formula, system, theory, remark, result
a-In-Zn-O (cation ratio In:Zn = 5:1), "In atom (bonded to 5 O; 3.19 Å from the defect) (the lower in coupling of 2 such) at interstitial H (charge +1; as a hydroxyl; nearest metals In at 2.5 Å, In at 2.6 Å, In at 2.7 Å, In at 2.8 Å and In at 3.2 Å)", r²SCAN, "such values missed their lab check, which had only other elements; a learned potential made the glass", ¹¹⁵In nuclear quadrupole coupling constant (C_Q) 187 MHz; quadrupole asymmetry parameter η 0.36
a-In-Ga-O (cation ratio In:Ga = 3:1), "In atom (bonded to 6 O; 3.06 Å from the defect) at interstitial H (charge -1; as H on metal; nearest metals In at 1.9 Å, In at 1.9 Å, In at 2.4 Å, In at 3.1 Å and In at 3.2 Å)", LAK on r2SCAN geometries, "such values missed their lab check, which had only other elements; a learned potential made the glass; usually not the lowest form at this charge", ¹¹⁵In nuclear quadrupole coupling constant (C_Q) 243 MHz
amorphous oxide with a metal composition of In:Ga:Zn = 3:2:1, "In atom (bonded to 6 O; 3.34 Å from the defect) at an O vacancy holding one H (charge -1; as H on metal; the missing O was bonded to 2 In and 1 Ga; nearest metals In at 1.9 Å, In at 2.1 Å, Ga at 2.4 Å, Ga at 3.3 Å and Ga at 3.4 Å)", LAK on r2SCAN geometries, "such values missed their lab check, which had only other elements; a learned potential made the glass; it may ionize in a larger cell; metals trap two of the electrons, and in HSE06 such forms are almost never as stable as charge +1", ¹¹⁵In nuclear quadrupole coupling constant (C_Q) -199 MHz
a-In-Zn-O (cation ratio In:Zn = 2:1), "In atom (bonded to 5 O; 3.51 Å from the defect) at an O vacancy (charge 0; the missing O was bonded to 3 In; nearest metals In at 1.6 Å, In at 2.0 Å, In at 2.4 Å, Zn at 3.1 Å and In at 3.5 Å)", HSE06 on r2SCAN geometries, "such values missed their lab check, which had only other elements; a learned potential made the glass", ¹¹⁵In nuclear quadrupole coupling constant (C_Q) -212 MHz
amorphous oxide with a metal composition of In:Ga:Zn = 3:1:1, "In atom (bonded to 5 O; 3.71 Å from the defect) at an O vacancy with one H 2.9 Å away (charge -1; as H on metal; the missing O was bonded to 2 In, 1 Ga and 1 Zn; the metals nearest to the vacant site are In at 1.4 Å, Ga at 1.7 Å, In at 2.5 Å, Zn at 2.5 Å and In at 3.6 Å)", r²SCAN, "such values missed their lab check, which had only other elements; a learned potential made the glass; metals trap two of the electrons, and in HSE06 such forms are almost never as stable as charge +1", ¹¹⁵In nuclear quadrupole coupling constant (C_Q) 178 MHz; quadrupole asymmetry parameter η 0.44
a-In-Ga-O (cation ratio In:Ga = 1:2), "In atom (bonded to 6 O; to 7 O without the defect; 2.45 Å from the defect) at an O vacancy (charge +2; the missing O was bonded to 2 In and 2 Ga; nearest metals In at 2.0 Å, Ga at 2.3 Å, Ga at 2.4 Å, In at 2.5 Å and In at 3.5 Å)", HSE06 on r2SCAN geometries, "such values missed their lab check, which had only other elements; a learned potential made the glass", ¹¹⁵In nuclear quadrupole coupling constant (C_Q) -157 MHz
amorphous oxide with a metal composition of In:Ga:Zn = 4:1:1, "In atom (bonded to 6 O; 3.86 Å from the defect) at an O vacancy holding one H (charge -1; as H on metal; the missing O was bonded to 4 In; nearest metals In at 1.9 Å, In at 1.9 Å, In at 2.2 Å, In at 2.7 Å and In at 3.9 Å)", HSE06 on r2SCAN geometries, "such values missed their lab check, which had only other elements; a learned potential made the glass; it may ionize in a larger cell; metals trap two of the electrons, and in HSE06 such forms are almost never as stable as charge +1", ¹¹⁵In nuclear quadrupole coupling constant (C_Q) -201 MHz
a-In-Ga-O (cation ratio In:Ga = 2:1), "In atom (bonded to 5 O; to 6 O without the defect; 2.23 Å from the defect) at an O vacancy (charge +2; the missing O was bonded to 2 In and 2 Ga; nearest metals In at 2.1 Å, Ga at 2.2 Å, In at 2.2 Å, Ga at 2.5 Å and Ga at 3.7 Å)", LAK on r2SCAN geometries, "such values missed their lab check, which had only other elements; a learned potential made the glass; the sign means little, as η is near 1", ¹¹⁵In nuclear quadrupole coupling constant (C_Q) 256 MHz
amorphous In2O3, "In atom (bonded to 6 O; 3.48 Å from the defect) at an O vacancy holding two H (charge 0; as two H on metals; the missing O was bonded to 4 In; nearest metals In at 2.1 Å, In at 2.2 Å, In at 2.4 Å, In at 2.9 Å and In at 3.9 Å)", r²SCAN, "such values missed their lab check, which had only other elements; a learned potential made the glass", ¹¹⁵In nuclear quadrupole coupling constant (C_Q) 129 MHz; quadrupole asymmetry parameter η 0.58
amorphous In-Ga oxide (In:Ga = 1:1), "In atom (bonded to 6 O; 3.56 Å from the defect) at an O vacancy holding one H (charge -1; as H on metal; the missing O was bonded to 1 In and 3 Ga; nearest metals In at 1.5 Å, Ga at 1.7 Å, Ga at 2.1 Å, Ga at 2.7 Å and Ga at 3.0 Å)", r²SCAN, "such values missed their lab check, which had only other elements; a learned potential made the glass; metals trap two of the electrons, and in HSE06 such forms are almost never as stable as charge +1; includes a lasting rearrangement of the glass", ¹¹⁵In nuclear quadrupole coupling constant (C_Q) 172 MHz; quadrupole asymmetry parameter η 0.68